Simulation summary

At the r2SCAN meta-GGA level, an O atom (neighbours In at 2.09 Å (which has 4 O), In at 2.13 Å (4 O), Zn at 2.15 Å (4 O), Zn at 2.16 Å (4 O); 2.55 Å from the defect) at an O vacancy (charge +1; the missing O was bonded to 2 In and 1 Ga; nearest metals Ga at 1.7 Å, In at 2.0 Å, In at 2.3 Å, Ga at 3.3 Å and Zn at 3.8 Å) in a-InGaZnO4 at a low density of 4.75 g/cm³ (remark: a learned potential made the glass; this form is never the stable one in HSE06) shows a site-projected s spin magnetisation (PAW sphere) of 0.005 electrons and an on-site p spin magnetisation within the PAW radius of 0.059 electrons.

At the HSE06 on r2SCAN geometries level, a Zn atom (neighbours O at 1.95, 1.96, 2.04 and 2.25 Å; nearest metal Zn at 2.64 Å; 1.75 Å from the defect) at an O vacancy (charge +1; the missing O was bonded to 2 In and 1 Zn; nearest metals Zn at 1.8 Å, In at 2.2 Å, In at 2.3 Å, Zn at 3.2 Å and Zn at 3.3 Å) in amorphous In-Zn-O with In:Zn = 1:3 (remark: a learned potential made the glass; it may ionize in a larger cell; this form is never the stable one in HSE06) shows a site-projected s spin magnetisation (PAW sphere) of 0.004 electrons, an on-site p spin magnetisation within the PAW radius of 0.008 electrons and an on-site d spin population (PAW sphere) of 0.011 electrons.